DFT results

bare Si0.5Ge0.5(100), with buckled dimers (p(2×2)), O atom (bonded to O, and to Si of the surface) of intact adsorbed O2, coverage 0.82 per nm²
functional: HSE06 ΔSCF on r²SCAN+rVV10 geometries
remark: not checked against measurements; one random arrangement of the alloy; at best metastable, as a reacted form is lower; less sure, as electrons probably drifted into a level that the hole pulls down
core-level O 1s binding-energy shift (relative to O bonded to 2 H in gaseous H2O): -3.53 eV

4H-SiC, point defect $\mathrm{Ni_{i}}$, 4H polytype, charge +1, 1 unpaired electron, no free-carrier scattering, direction-averaged
functional: PBEsol (partly with r²SCAN force constants) + T-matrix and Boltzmann transport
remark: the same calculation in r2SCAN missed its lab check on dopants that give free carriers; the defect's scattering is probably a little low; leaves out scattering by the defect's spin or reorientation; rough, as it's largely extrapolated to long waves; rough, as its electronic state depends on the k-points; sensitive to a small gap between the defect's levels
lattice thermal conductivity at 300 K (1e21 defects/cm³): 65.8 W/(m K)